an isolated pair of neutral Nb and Hf atoms, lowest electronic state found, relative to the separate atoms by scalar-relativistic PBE0 (remark: not checked against measurements) → pair potential V(r) at r = 0.8 Å 586.3 eV, pair potential V(r) at r = 0.9 Å 351.4 eV, pair potential V(r) at r = 1 Å 212.1 eV
Na + Mo system (two neutral atoms in free space), lowest state found, referenced to the free atoms by scalar-relativistic PBE0 (remark: not checked against measurements) → pair potential V(r) at r = 1.1 Å 57.47 eV, pair potential V(r) at r = 1.2 Å 38.70 eV, pair potential V(r) at r = 1.3 Å 26.33 eV, pair potential V(r) at r = 1.4 Å 18.02 eV, pair potential V(r) at r = 1.5 Å 12.58 eV, pair potential V(r) at r = 1.6 Å 8.848 eV
an isolated pair of neutral Ti and Ga atoms, lowest electronic state found, relative to the separate atoms by scalar-relativistic MP2 (remark: not checked against measurements) → pair potential V(r) at r = 0.25 Å 7476.7 eV, pair potential V(r) at r = 0.3 Å 4836.6 eV, pair potential V(r) at r = 0.35 Å 3309.6 eV, pair potential V(r) at r = 0.4 Å 2366.6 eV, pair potential V(r) at r = 0.45 Å 1675.1 eV, pair potential V(r) at r = 0.5 Å 1183.1 eV
free pair of neutral chlorine atoms, lowest state found, referenced to the free atoms by scalar-relativistic ωB97M-V (remark: not checked against measurements) → pair potential V(r) at r = 0.15 Å 10259.5 eV, pair potential V(r) at r = 0.2 Å 5894.0 eV, pair potential V(r) at r = 0.25 Å 3728.7 eV, pair potential V(r) at r = 0.3 Å 2567.1 eV, pair potential V(r) at r = 0.35 Å 1822.6 eV, pair potential V(r) at r = 0.4 Å 1291.3 eV
an isolated pair of neutral Zn and Se atoms, lowest electronic state found, relative to the separate atoms by scalar-relativistic r2SCAN (remark: not checked against measurements) → pair potential V(r) at r = 1.2 Å 38.93 eV, pair potential V(r) at r = 1.3 Å 24.11 eV, pair potential V(r) at r = 1.4 Å 14.57 eV, pair potential V(r) at r = 1.5 Å 8.380 eV, pair potential V(r) at r = 1.6 Å 4.370 eV, pair potential V(r) at r = 1.8 Å 0.245 eV
O + Pd system (two neutral atoms in free space), lowest state found, referenced to the free atoms by scalar-relativistic r2SCAN (remark: not checked against measurements) → pair potential V(r) at r = 0.5 Å 739.7 eV, pair potential V(r) at r = 0.6 Å 398.6 eV, pair potential V(r) at r = 0.7 Å 219.3 eV, pair potential V(r) at r = 0.8 Å 125.1 eV, pair potential V(r) at r = 0.9 Å 73.06 eV, pair potential V(r) at r = 1 Å 42.55 eV
Cr + Y system (two neutral atoms in free space), lowest state found, referenced to the free atoms by scalar-relativistic Hartree-Fock (remark: not checked against measurements) → pair potential V(r) at r = 2 Å 3.755 eV, pair potential V(r) at r = 2.2 Å 2.309 eV
Sn + Os system (two neutral atoms in free space), lowest state found, referenced to the free atoms by scalar-relativistic Hartree-Fock (remark: not checked against measurements; lacks spin-orbit coupling, which matters here) → pair potential V(r) at r = 1.1 Å 195.1 eV, pair potential V(r) at r = 1.2 Å 128.5 eV, pair potential V(r) at r = 1.3 Å 85.33 eV, pair potential V(r) at r = 1.4 Å 57.28 eV, pair potential V(r) at r = 1.5 Å 38.50 eV, pair potential V(r) at r = 1.6 Å 25.51 eV